Computed values

Compound  Symmetry  Case  Functional  Calculated widest gap near the Fermi level [eV]  Calculated gap between filled and empty levels [eV]
In2SeS  P3m1  As_Se (site 2 of 3), on 1 of 9 sublattice sites  r²SCAN+rVV10  0.361  0.000